When tetragonal sodium ozonide (space group I4/mcm) is calculated with SevenNet-l3i5 (machine-learned potential), the formation energy per atom is -0.6 eV/atom.

We ran DFT (PBE) on the (110) surface of L10 NiPd (t_film = 7.7 Å) and found that its mean density of states in a window of roughly ±0.2 eV centred on E_F is 1.729 states/eV per atom, its near-E_F spin polarization is -76.75 % and its maximum site-projected spin moment is 0.909 Bohr magnetons.